DFT results

Crystal & System & Method & Result \\
\hline
MoOF$_{2}$(OH)$_{3}$²⁻ (aq) & doublet state, octahedral geometry & ωB97M-V/SMD//B3LYP-D4 with no outer waters & smallest WBI between Mo and a bonded F atom 0.34; largest Mo–F Wiberg bond order 0.43; Mo–O(oxo) Wiberg bond order 1.76; smallest Wiberg bond order among the Mo–OH bonds 0.55; maximum molybdenum–hydroxide bond order (Wiberg) 0.64 \\
aqueous [MoF5(OH)]²⁻ & octahedral, triplet & ωB97M-V/SMD//B3LYP-D4 with no outer waters & smallest WBI between Mo and a bonded F atom 0.45; largest Mo–F Wiberg bond order 0.55; Wiberg bond index (WBI) between Mo and the hydroxo ligand 0.79 \\